Simulation summary

With ωB97M-V//r2SCAN+rVV10, we obtain for the reaction Hf(Me2amd)3* + F* → Hf vacancy + HfF(Me2amd)3(g) (Me2amd = N,N'-dimethylacetamidinate) at a top Hf atom (originally bonded to 6 F; already out on the surface, 6.3 Å from its lattice site) on fluorinated m-HfO$_2$($\bar{1}$11) with 18.3 F/nm² (1.31 nm² cell of a rebuilt version of the surface) (remark: not checked against measurements; the surface has many rebuilt forms, and lower ones may exist; the surface is metastable, as it has a lower form) a desorption energy of the etch product of 4.26 eV.